First-principles data

Sr3AsBr3 (Pm-3m) was studied in SG4, where its lowest optical phonon frequency at Γ (imaginary shown as negative) equals 30.54 cm-1, its mean electronic dielectric constant ε∞ equals 4.985, its direction-averaged n(0) equals 2.233 and its linear birefringence (e-ray index minus o-ray index) equals 0.000.

Within PET-MAD-S 1.6 (machine-learned potential), RaInO6I (P312) is found to have a lowest optical phonon frequency at Γ (imaginary shown as negative) of 80.36 cm-1.

HfTiN2S (I4mm, #107) was studied in AM05, where its lowest optical phonon frequency at Γ (imaginary shown as negative) equals 49.74 cm-1.

Within HISS, B2 CoFe (Pm-3m, #221) (+1.2% biaxial strain parallel to (110)) is found to have a lowest optical phonon frequency at Γ (imaginary shown as negative) of 268.6 cm-1.

Ti2Se (P6_3/mmc, #194) was studied in r2SCAN, where its lowest optical phonon frequency at Γ (imaginary shown as negative) equals 99.17 cm-1.

Within GFN1-xTB (tight binding), ordered In0.8Al0.2N (R3m, #160) is found to have a lowest optical phonon frequency at Γ (imaginary shown as negative) of 43.08 cm-1.

SrCaPt3Zn (R3m, #160) (under uniaxial strain of -0.75% in the [1-100] direction) was studied in PBEsol, where its lowest optical phonon frequency at Γ (imaginary shown as negative) equals 75.44 cm-1.

Within MACE-MPA-0 (machine-learned potential), LuSbSe (I4/mmm, #139) is found to have a lowest optical phonon frequency at Γ (imaginary shown as negative) of 30.82 cm-1.

Within PBEsol, Mg2Ta2Ti (I4/mmm, #139) is found to have a lowest optical phonon frequency at Γ (imaginary shown as negative) of 49.23 cm-1.

ZrSn2S2Se4 (P3m1, #156) (ε = +2.4% along [0001], all other strain components zero) was studied in rVV10, where its lowest optical phonon frequency at Γ (imaginary shown as negative) equals 16.71 cm-1.

AlB5N6 (P3m1) (at 2.5 GPa) was studied in PBEsol, where its lowest optical phonon frequency at Γ (imaginary shown as negative) equals 153.0 cm-1, its average lattice thermal conductivity at 300 K equals 238.6 W/mK, its lattice contribution to the thermal conductivity normal to the c axis at 300 K equals 311.1 W/mK and its lattice thermal conductivity (κxx + κyy + κzz)/3 at 300 K with one isotope per element equals 297.6 W/mK.

VRuTaO6 (P4_2nm, #102) was studied in MACE-MPA-0 (machine-learned potential), where its lowest optical phonon frequency at Γ (imaginary shown as negative) equals 76.35 cm-1.

Within MACE-MPA-0 (machine-learned potential), VPdGe (P-62m, #189) (remark: not the ground state; doubtful: it relaxed to a cell whose proportions differ from the given one's by over 8%) is found to have a lowest optical phonon frequency at Γ (imaginary shown as negative) of 79.24 cm-1.

ScIrCoGa (F-43m, #216) was studied in PBEsol, where its lowest optical phonon frequency at Γ (imaginary shown as negative) equals 177.6 cm-1, its electron-phonon coupling strength λ equals 0.045 and its electronic MFP λe (T = 300 K) equals 53.06 nm.

Within EAM (force field), Zr2TiAu (P4/mmm, #123) (+0.8% biaxial strain parallel to (100)) is found to have a lowest optical phonon frequency at Γ (imaginary shown as negative) of 66.72 cm-1.

alpha′-Ag3In (+2.25% [001]/[110] shear strain) was studied in r2SCAN, where its lowest optical phonon frequency at Γ (imaginary shown as negative) equals 88.42 cm-1.

Within r2SCAN+D3(BJ), ZrP2O6F2 (P-3m1, #164) (+3% (0001) biaxial strain, out-of-plane dimension fixed) is found to have a lowest optical phonon frequency at Γ (imaginary shown as negative) of 72.94 cm-1.

Ba3MgO (Pm-3m, #221) was studied in BLYP, where its lowest optical phonon frequency at Γ (imaginary shown as negative) equals 54.58 cm-1.

RbYSTe (R3m) was studied in HISS, where its lowest optical phonon frequency at Γ (imaginary shown as negative) equals 68.65 cm-1.

ordered In0.125Al0.875N (P3m1, #156) was studied in PBEsol, where its lowest optical phonon frequency at Γ (imaginary shown as negative) equals 64.33 cm-1, its average lattice thermal conductivity at 300 K equals 103.0 W/mK, its lattice contribution to the thermal conductivity normal to the c axis at 300 K equals 140.6 W/mK, its lattice contribution to the c-axis thermal conductivity at 300 K equals 27.73 W/mK and its lattice thermal conductivity (κxx + κyy + κzz)/3 at 300 K with one isotope per element equals 103.3 W/mK.

Within rVV10, AgHS (Aem2, #39) is found to have a lowest optical phonon frequency at Γ (imaginary shown as negative) of 47.56 cm-1.

Within PBEsol, MgZn2O3 (I-4m2) (-2.25% biaxial strain in the (110) plane) is found to have a lowest optical phonon frequency at Γ (imaginary shown as negative) of 116.6 cm-1, an average lattice thermal conductivity at 300 K of 30.65 W/mK, a lattice contribution to the thermal conductivity normal to the c axis at 300 K of 34.20 W/mK and a lattice thermal conductivity (κxx + κyy + κzz)/3 at 300 K with one isotope per element of 33.07 W/mK.

Li6S2Se (I4/mmm, #139) (-0.75% biaxial strain parallel to (001)) was studied in r2SCAN, where its lowest optical phonon frequency at Γ (imaginary shown as negative) equals 122.9 cm-1, its mean electronic dielectric constant ε∞ equals 3.769, its direction-averaged n(0) equals 1.942 and its linear birefringence (e-ray index minus o-ray index) equals 0.003.

TlMgBiBr6 (P312, #149) was studied in PET-OMat-S (machine-learned potential), where its lowest optical phonon frequency at Γ (imaginary shown as negative) equals 22.71 cm-1.

Within PBEsol, SiZr2TiO8 (Cmm2, #35) is found to have a lowest optical phonon frequency at Γ (imaginary shown as negative) of -82.50 cm-1, a mean electronic dielectric constant ε∞ of 5.496 and a direction-averaged n(0) of 2.344.

Within r2SCAN, Nb3Co2Cu (P-3m1, #164) is found to have a lowest optical phonon frequency at Γ (imaginary shown as negative) of 114.3 cm-1.

Mo2Ge (P4/nmm, #129) (constrained to the Ti2Ge lattice) was studied in PET-MAD-S 1.6 (machine-learned potential), where its lowest optical phonon frequency at Γ (imaginary shown as negative) equals 114.1 cm-1.

Within SevenNet-0 (machine-learned potential), PtNi4 (I4/m, #87) (under uniaxial strain of -3% in the [110] direction) is found to have a lowest optical phonon frequency at Γ (imaginary shown as negative) of 130.5 cm-1.

Within PBEsol, K3TaSeTe3 (R3m, #160) is found to have a lowest optical phonon frequency at Γ (imaginary shown as negative) of 46.00 cm-1.

SrPdF6 (Fm-3m, #225) (+1% biaxial strain parallel to (001)) was studied in r2SCAN, where its lowest optical phonon frequency at Γ (imaginary shown as negative) equals -26.96 cm-1, its mean electronic dielectric constant ε∞ equals 2.151, its direction-averaged n(0) equals 1.467 and its linear birefringence (e-ray index minus o-ray index) equals 0.001.

Within MACE-MPA-0+D3(BJ) (machine-learned potential), ordered In0.25Ga0.75P0.75As0.25 (Amm2, #38) (under uniaxial strain of -1% in the [001] direction) is found to have a lowest optical phonon frequency at Γ (imaginary shown as negative) of 63.43 cm-1.

Within HSE06, IrPtGe4 (P4/mmm, #123) is found to have a lowest optical phonon frequency at Γ (imaginary shown as negative) of 97.07 cm-1.